Q: What does GGA-PBEsol give for indium monotelluride in #140?
A: The E$_{f}$ is -0.3 eV/atom.
In experiments on it, the formation enthalpy is -17.2 kcal/mol (298 K).

Q: What does optB88-vdW give for Cs2AgAuBr2Cl4 in Fmmm?
A: The E$_{f}$ is -1.5 eV/atom.

Q: What does GGA-PBEsol give for B5P2AsSb2 in Imm2?
A: The E$_{f}$ is 0.1 eV/atom.

Task: estimate the PET-OMat-S (machine-learned potential) result for BaYAuTe$_{3}$ in #63.
Answer: E$_{f}$ -1.3 eV/atom

Q: What does WC give for CaLaAgTe3 in P21/m (remark: doubtful: it includes the strain energy of another functional's geometry)?
A: The E$_{f}$ is -1.2 eV/atom.

Q: What does SevenNet-0+D3(BJ) (machine-learned potential) give for strontium orthogermanate in #14?
A: The E$_{f}$ is -2.7 eV/atom.

Task: estimate the BLYP result for Ca$_{3}$Al$_{2}$Si$_{2}$ in #71 (remark: doubtful: it includes the strain energy of another functional's geometry).
Answer: E$_{f}$ -0.6 eV/atom

Q: What does MS1 give for La$_{5}$PSe$_{4}$ in #139 (remark: doubtful: it includes the strain energy of another functional's geometry)?
A: The E$_{f}$ is -2.0 eV/atom.

Q: What does GGA-PBEsol give for Mo$_{3}$B$_{4}$ in #71?
A: The E$_{f}$ is -0.5 eV/atom.

Task: estimate the HSE result for Sr2SnO4 in P42/ncm.
Answer: E$_{f}$ -2.4 eV/atom

Q: What does r²SCAN give for PuIn in #123?
A: The E$_{f}$ is -0.5 eV/atom.

Task: estimate the optB88-vdW result for Sr$_{2}$IrCd$_{2}$ in #12 (remark: doubtful: it includes the strain energy of another functional's geometry).
Answer: E$_{f}$ -0.3 eV/atom

Task: estimate the HSE06+D3(BJ) result for ZrTaSe$_{2}$Te$_{2}$ in #164.
Answer: E$_{f}$ -1.0 eV/atom

Q: What does mBEEF give for Rb2CaSn2Se4 in C2/m (remark: doubtful: it includes the strain energy of another functional's geometry)?
A: The E$_{f}$ is -1.2 eV/atom.

Q: What does MACE-MPA-0 (machine-learned potential) give for Mg$_{2}$Co$_{4}$AsP$_{3}$ in #38?
A: The E$_{f}$ is -0.5 eV/atom.

Q: What does GGA-PBEsol give for Mg$_{2}$Zn$_{8}$Se$_{2}$Te$_{5}$S$_{3}$ in #6?
A: The E$_{f}$ is -0.6 eV/atom.